An ordered monolayer of the phosphonic acid C7H9O3P (R-PO(OH)2 → RPO3H* + H*, R = benzyl, H* on a surface anion) on bare rutile TiO2(110) (5.23 molecules per nm², 2 per cell) was studied in BEEF-vdW on rev-vdW-DF2 geometries (remark: this kind of calculation missed its lab check; sensitive to the slab's thickness; such changes were mostly too negative; not every molecule is bonded to the surface; protons moved, so the layer isn't quite the equation's product), where its coating-induced work function change Δφ from the vacuum level shift under flat-band conditions equals -1.46 eV. An ordered monolayer of the alcohol C4H10O (R-OH → RO* + ½ H2, R = butyl) on bare Al(111) surface (4.84 molecules per nm², 1 per cell) was studied in optB88-vdW on rev-vdW-DF2 geometries (remark: this kind of calculation missed its lab check; such changes were mostly too negative; noisy by about 0.05 eV; a thicker slab binds a little more weakly), where its work function difference (coated minus uncoated) equals -1.62 eV. An ordered monolayer of the phosphonic acid C4H11O3P (R-PO(OH)2 → RPO3H* + ½ H2, R = butyl) on bare Ti(0001) surface (4.49 molecules per nm², 1 per cell) was studied in rev-vdW-DF2 (remark: this kind of calculation missed its lab check; r2SCAN+rVV10's magnetism here may be an artefact; such changes were mostly too negative; without spin, though the layer may be magnetic), where its work function difference (coated minus uncoated) equals -2.22 eV. An ordered monolayer of the amine C12H27N (R-NH2 → RNH2*, R = dodecyl) on bare Nb(110) surface (4.34 molecules per nm², 1 per cell) was studied in optB88-vdW on rev-vdW-DF2 geometries (remark: this kind of calculation missed its lab check; such changes were mostly too negative; noisy by about 0.05 eV), where its work function difference (coated minus uncoated) equals -2.62 eV.